DFT results

Within r2SCAN+U, cubic CaCu3Co4O12 in Im-3 is found to have a wavelength of the dip in R(λ) of 470 nm and a reflectance at the dip of 33 %.

Tl2Sc2USe6 in C2/m was studied in r2SCAN+rVV10, where its volume equals 28.8 Å^3/atom.

Within HSE06, alpha-Gd2NCl3 is found to have a calculated smallest direct gap of 4.77 eV.

Within r²SCAN, tetragonal Ba2MgPt4Sn3 in P-4m2 is found to have a formation energy of -0.85 eV per atom.

Within r2SCAN+rVV10, orthorhombic BiOF (bismuth oxyfluoride) in Pnma is found to have an EFG V_zz (Bi) of 39.0 ×10²¹ V/m², an asymmetry parameter η of the Bi EFG tensor of 0.84, an absolute value of eQV_zz/h at the bismuth nucleus of 398 MHz, a highest ν_NQR(Bi) of 62.4 MHz, an EFG V_zz (O) of -4.08 ×10²¹ V/m² and an asymmetry parameter η of the O EFG tensor of 0.03.

Within r²SCAN, monoclinic Sr3AlSi3 in C2/m is found to have a wavelength of the dip in R(λ) of 720 nm and a reflectance at the dip of 39 %.

Na6TlF12 in R-3 was studied in r²SCAN, where its density-of-states mass of conduction electrons equals 2.1 m0, its 300 K effective density of conduction-band states N_C equals 7.4e+19 per cm³, its separation between the lowest conduction band and the next one of the same spin equals 0.33 eV, its ΔE from CBM to opposite-spin CBM equals 3.48 eV, its hole effective mass m_p* equals 6.3 m0 and its density-of-states mass m_d* for holes equals 13 m0.

Within r2SCAN+rVV10, orthorhombic PtSO4 (platinum(II) sulfate) in I222 is found to have a density-of-states mass m_d* for holes of 11 m0, a N_V (300 K) of 8.8e+20 per cm³ and a ΔE(VB1–VB2) of 0.05 eV.

tetragonal CaNiGeSi2 in I4mm was studied in r²SCAN, where its minimum nickel–silicon bond distance d_min equals 2.27 Å, its minimum nickel–germanium bond distance d_min equals 2.34 Å and its minimum calcium–germanium bond distance d_min equals 3.02 Å.

Ti7Sn3O20 in Cmmm was studied in r²SCAN, where its average volume of titanium atoms by Bader partitioning equals 6.9 Å3, its average volume of tin atoms by Bader partitioning equals 9.7 Å3 and its average volume of oxygen atoms by Bader partitioning equals 12.5 Å3.

cubic VPd12 in Im-3 was studied in r²SCAN, where its net magnetization equals 0.00 Bohr magnetons per atom.

Within r²SCAN, tetragonal CdZn4Se5 in I-4m2 is found to have a Cd 4d orbital occupancy per atom of 10, a centroid of the occupied Cd 4d PDOS (E_VBM = 0) of -8.01 eV, a Zn 3d orbital occupancy per atom of 10, a centroid of the occupied Zn 3d PDOS (E_VBM = 0) of -6.40 eV, a Se 4p orbital occupancy per atom of 5.2 and a centroid of the occupied Se 4p PDOS (E_VBM = 0) of -2.39 eV.